formula; symmetry; case; method; computed E_g (direct) [eV]
LiInO2; R-3m, rhombohedral; under uniaxial strain of -1.5% in the [0001] direction; DFT-PBEsol; 2.549
Al3B5N8; Pmm2, orthorhombic; 3 GPa; rev-vdW-DF2; 2.887